Computed values

a-InGaZnO₄ at a low density of 4.75 g/cm³, O atom (neighbours Ga at 1.94 Å (which has 3 O), Zn at 2.10 Å (4 O), In at 2.22 Å (4 O), In at 2.35 Å (5 O); H at 1.90 Å; 1.9 Å from the defect) at an O vacancy holding two H (charge +1; as two H on metals; the missing O was bonded to 2 In and 1 Ga; nearest metals Ga at 1.7 Å, In at 2.0 Å, In at 2.4 Å, Ga at 3.3 Å and Zn at 3.9 Å)
functional: r²SCAN
remark: a learned potential made the glass; the structure isn't a minimum in HSE06; this form is never the stable one in HSE06
s-like net spin within the atom's PAW radius: 0.011 electrons
np↑ − np↓ within the atomic PAW sphere: 0.175 electrons